Computed values

crystal & space group & method & remark & formation energy from the elements [eV per atom] \\
\hline
Hf4Zr2TiCrN4 & Imm2 & LDA & doubtful: it includes the strain energy of another functional's geometry & -1.35 \\
Y2Ga2AlN5 & R3m, rhombohedral & GGA-PBEsol & - & -0.93 \\